{"formula": "V2FePt6", "sg": "P-62m", "case": "(10-10) surface, 6.4 Å film", "xc": "PBEsol", "remark": "not the ground state; doubtful: the cells may be in different spin or electronic states, so their differences needn't come from the stated change", "WF [eV]": 5.14}
{"formula": "BaCuSn3(100) surface", "sg": "I4mm", "case": "film thickness 9.8 Å", "xc": "r2SCAN", "WF [eV]": 3.64}